Compound & Symmetry & System & Theory & Remark & Result \\
\hline
La$_4$Pd$_3$Rh & P-1 & biaxially strained by -1% in the (001) plane & DFT-r2SCAN & - & longest La–neighbour distance in the first coordination sphere 3.355 Å; strain perpendicular to the (001) plane 1.273 % \\
NbRuSi & P-62m & - & N12-SX & - & density of electronic states g(E) within roughly 0.2 eV on either side of the Fermi level 0.468 states/eV per atom \\
Tm3PbB & Pm-3m & - & DFT-PBEsol & - & mean atomic volume 24.2 Å^3/atom \\
Cu$_6$MoO$_8$ & Pm-3 & uniaxially strained by -3.6% along [110] & DFT-PBEsol & - & mean atomic volume 10.6 Å^3/atom \\
ScVO3 & Pnma & - & Hartree-Fock & - & maximum site-projected spin moment 1.712 μ_B \\
CaLu3Se4 & Cmmm & - & DFT-PBEsol & - & Debye temperature (elastic) 264.9 K \\
MgCoGaO$_4$ & Imma & - & DFT-r2SCAN & - & conduction-band effective mass 0.69 m0 \\
VTi2SiC4 & P3m1 & - & DFT-HSE06 & - & density of electronic states g(E) within roughly 0.2 eV on either side of the Fermi level 0.235 states/eV per atom \\
ScLiAlSn & Pmmm & - & HSE12s & - & transverse sound velocity v$_t$ of the polycrystalline aggregate 3.578 km s⁻¹; Debye temperature (elastic) 439.1 K \\
CdHgZn$_2$S$_4$ & Aem2 & - & DFT-PBEsol & - & hole conductivity effective mass (directional harmonic mean) 0.284 m0; E − E(I-4 ordering) 3.874 meV/atom \\
Ca$_5$Ir$_3$S$_{12}$ & P-62m & - & r2SCAN+D3(BJ)-ATM & - & density of electronic states g(E) within roughly 0.4 eV on either side of the Fermi level 0.619 states/eV per atom \\
CsAgF4 & P4/mmm & - & MS-PBEl & doubtful: it includes the strain energy of another functional's geometry & enthalpy of formation -1.62 eV/atom \\